According to DFT (PBEsol), TiCoCuNi (P4mm, tetragonal) (remark: doubtful) has a density of states within about 0.2 eV of the Fermi level of 0.736 states/eV per atom, a mean Fermi velocity of 1.594 10⁵ m/s and a spin polarisation near the Fermi level of -19.75 %.